Q: What does TASK give for zircon-type VLuO4 in I4_1/amd?
A: The calculated E_g^dir − E_g (TASK) is 0.00 eV.

Task: estimate the TASK result for SnMgLi2Se4 in I-4.
Answer: calculated E_g^dir − E_g (TASK) 0.04 eV

Task: estimate the TASK result for LaLuO3 in Pnma.
Answer: calculated E_g^dir − E_g (TASK) 0.00 eV